First-principles data

| Crystal | Space group | Functional | Result |
|---|---|---|---|
| Cu4Rh | I4/m | optPBE-vdW | density of electronic states g(E) within roughly 0.2 eV on either side of the Fermi level 0.480 states/eV per atom |
| La₁₂AlSn₃ | #123 | PBEsol | enthalpy of formation -0.44 eV per atom |